According to rev-vdW-DF2//r2SCAN+rVV10, the ligand transfer F* + TiCl4 → Cl* + TiFCl3, which hands Cl to a top Hf atom (originally bonded to 5 F and 3 O) on fluorinated monoclinic HfO2(-111), with 18.3 F per nm² (1.31 nm² cell) (remark: not checked against measurements; the starting site has a lower form; the surface is metastable, as it has a lower form) has an energy of the most strongly bound state found (relative to the separated reactants) of -0.75 eV.